Simulation summary

formula; space group; theory; result
ordered CuGaS1.5Te0.5; C2; MACE-MPA-0 (machine-learned potential); "shear modulus (VRH average) 25.81 GPa; Young's modulus (Voigt–Reuss–Hill average) 67.89 GPa; Voigt-Reuss-Hill Poisson ratio ν_VRH 0.315; polycrystalline longitudinal sound velocity 4.474 km s⁻¹; speed of sound (shear waves, polycrystal) 2.324 km s⁻¹; Debye temperature (elastic) 279.4 K"
TiS; I4_1md; DFT-PBEsol; "shear modulus (VRH average) 113.2 GPa; Young's modulus (Voigt–Reuss–Hill average) 274.7 GPa; stiffness matrix element C11 307.2 GPa; stiffness matrix element C12 104.4 GPa; stiffness matrix element C13 90.08 GPa; stiffness matrix element C33 261.9 GPa"